First-principles data

sapphire (Al<sub>2</sub>O<sub>3</sub>), (Zr<sub>Al</sub> + N<sub>O</sub>) complex, charge state -1, total spin 1/2, approximate point group C1 | hybrid DFT (HSE06) | integrated spin density summed over all Al sites 0.04 electrons | integrated spin density summed over all N sites 0.00 electrons | integrated spin density summed over all O sites 0.27 electrons | integrated spin density summed over all Zr sites 0.69 electrons
w-AlN, Zr<sub>Al</sub>, defect charge -1, total spin 1, approximate point group C3v | hybrid DFT (HSE06) | integrated spin density summed over all Al sites 0.44 electrons | integrated spin density summed over all N sites 0.47 electrons | integrated spin density summed over all Zr sites 1.08 electrons
ferroelectric orthorhombic HfO<sub>2</sub>, (Va<sub>O</sub> + Al<sub>Hf</sub>) complex, q = +2, S = 1/2, 4-fold coordinated O site with a mean Hf–O distance of 2.18 Å, approximate C1 symmetry | hybrid DFT (HSE06) (remark: the electron may be partly the host's own) | integrated spin density summed over all Al sites -0.01 electrons | integrated spin density summed over all Hf sites -0.02 electrons | integrated spin density summed over all O sites 1.03 electrons
hexagonal BN, Al<sub>B</sub>, expt. lattice, Q = -1, spin state S = 1/2, point symmetry ≈ Cs | PBEsol on HSE06 geometries (remark: this charge is never the stable one) | integrated spin density summed over all Al sites 0.23 electrons | integrated spin density summed over all B sites 0.50 electrons | integrated spin density summed over all N sites 0.28 electrons